{"formula": "an isolated pair of neutral Mn and Zr atoms", "case": "lowest electronic state found, head-on collision, by centre-of-mass energy", "xc": "scalar-relativistic CCSD(T)", "remark": "not checked against measurements; less sure, as one determinant describes the pair poorly", "r_min at 1 eV [Å]": 1.688, "r_min at 3 eV [Å]": 1.565, "r_min at 10 eV [Å]": 1.389, "r_min at 30 eV [Å]": 1.215}
{"formula": "neutral S atom interacting with a neutral Sr atom in vacuum", "case": "zero of energy at infinitely separated atoms, lowest electronic state obtained", "xc": "scalar-relativistic PBE0", "remark": "not checked against measurements", "interaction energy at a separation of 1.8 Å [eV]": 2.297, "interaction energy at a separation of 2 Å [eV]": -1.547, "interaction energy at a separation of 2.2 Å [eV]": -3.200}
{"formula": "α-cristobalite SiO2(101) with 4.9 Q3 silanols (single Si-OH) per nm²", "case": "reaction O-MoCl4* + MeOH → O-MoCl3(OMe)* + HCl (co-reactant's ligand exchange; following O-H* + MoCl5 → O-MoCl4* + HCl; the grafted Mo is bonded to one O of the surface), surface supercell of 1.63 nm²", "xc": "transition-state theory on rev-vdW-DF2//r²SCAN+rVV10", "remark": "r2SCAN+rVV10 missed its lab check on barriers; the products lie above the transition state; the saddle may be that of another motion", "log10 of the rate constant in s⁻¹ from the adsorbed state at 400 °C": 8.2}
{"formula": "isolated Ru adatom on Ru(0001) with 0.25 ML of Cr substituted into the surface layer", "xc": "r²SCAN+rVV10", "remark": "not checked against measurements; functionals disagree on its spin; the added element's arrangement is assumed", "ΔE_hop, easy direction [eV]": 0.370}
{"formula": "the aqueous cleavage of the Ti-O bond of Ti(OH)3-OSi(OH)3 (a cluster model of a silicate of Ti) by OH⁻", "case": "3 further explicit waters, etchant at 1 mol/L, hydrolysis", "xc": "ωB97M-V/SMD//B3LYP-D4", "remark": "this method missed its lab check; includes the metal's uptake of water; the metal may hold too few waters; forms with a further bridge, which can be much lower, were left out", "ΔE_el(separated reactants → reactant complex) [kJ/mol]": -145.3, "ΔE_el(separated reactants → product complex) [kJ/mol]": -121.1}
{"formula": "N on O's site in amorphous In-Ga-Zn oxide (In:Ga:Zn = 1:1:4)", "case": "at an O site originally bonded to Ga at 1.83 Å, Zn at 1.98 Å, In at 2.05 Å, Fermi level at the conduction band minimum, against ½N2 and ½O2", "xc": "DD-PBE0", "remark": "a learned potential made the glass; not checked against measurements, and a related check on crystals missed; one site in one model", "charged-state formation energy (q = +1) [eV]": 5.79, "charged-state formation energy (q = -1) [eV]": 3.99}
{"formula": "single Rh atom on a pristine 2D GaSe sheet, one monolayer thick and freestanding", "xc": "rev-vdW-DF2 on r²SCAN+rVV10 geometries", "remark": "not checked against measurements", "cross-layer diffusion barrier from the global-minimum site [eV]": 2.24}
{"formula": "interstitial H in amorphous In-Ga-Zn oxide (In:Ga:Zn = 3:2:1)", "case": "174-atom sample no. 2", "xc": "r²SCAN", "remark": "a learned potential made the glass; not checked against measurements", "mean energy over all O sites relative to the most stable form found, charge +1 [eV]": 0.80, "site-to-site energy standard deviation over all O sites, charge +1 [eV]": 0.38}
{"formula": "clean TiN(100) surface after uptake of 8.4 F atoms/nm²", "case": "removal of one surface atom as NF3(g), cell area 0.71 nm²", "xc": "rev-vdW-DF2//r²SCAN+rVV10", "remark": "not checked against measurements; an upper bound", "lowest removal energy found among the sites, with any ligands supplied by the surface [eV]": 12.54}
{"formula": "V_O in a-In-Ga-Zn-O (In:Ga:Zn = 1:3:6)", "case": "model 6 (154 atoms/cell)", "xc": "r²SCAN + transition-state theory", "remark": "a learned potential made the glass; not checked against measurements; corrected for the glass's own relaxation", "activation energy for defect diffusion (charge +2, 100–400 °C) [eV]": 1.38, "base-10 logarithm of the diffusivity prefactor D_0 in cm²/s in the +2 charge state, 100–400 °C": -3.0}
{"formula": "gaseous AuH", "case": "name: gold monohydride", "xc": "ωB97M-V//ωB97X-D3(BJ)", "Au 6s contribution to the orbital occupied by the extra electron at the optimized anion geometry [%]": 35, "H 1s contribution to the orbital occupied by the extra electron at the optimized anion geometry [%]": 29, "Au 5d contribution to the orbital occupied by the extra electron at the optimized anion geometry [%]": 6, "share of the attached electron's orbital in the relaxed anion not accounted for by the isolated atoms' occupied shells [%]": 30, "RMS radius of the excess-electron orbital in the relaxed anion [Å]": 2.5}
{"formula": "the transition state of the gas-phase reaction Hf(CH3)2Cp2 + SiF(OSiH3)3 → Hf(CH3)Cp2F + Si(CH3)(OSiH3)3", "case": "singlet path; second reactant: a molecular model of a fluoride; surface modeled: silica", "xc": "ωB97X-D3(BJ)", "absolute frequency of the imaginary mode [1/cm]": 203, "Hirshfeld charge of the first reactant fragment [e]": 0.14}